{"compound": "glassy W₀.₇₃B₀.₂₇", "method": "r²SCAN", "remark": "a learned potential made the glass", "dens. [g/cm^3]": 16.84, "mean coordination number (MCN)": 11.9, "bond length averaged over all bonds [angstrom]": 2.685, "formation energy E_f [eV per atom]": 0.132}
{"compound": "In₀.₇₇Zn₀.₁Al₀.₀₈Ga₀.₀₅O₁.₄₅ glass", "method": "r2SCAN+rVV10", "remark": "a learned potential made the glass", "dens. [g/cm^3]": 6.448, "elastic modulus [GPa]": 109, "avg. CN of cations": 5.27, "bond length averaged over all bonds [angstrom]": 2.107, "formation energy E_f [eV per atom]": -1.88}
{"compound": "Ga₀.₄₆In₀.₃₅Zn₀.₁₉Ox glass", "method": "r2SCAN with HSE06's shift", "remark": "a learned potential made the glass", "n(633 nm)": 2.007}
{"compound": "amorphous Si46B30P24 oxide", "method": "r²SCAN", "remark": "a learned potential made the glass", "static dielectric constant ε0": 4.06}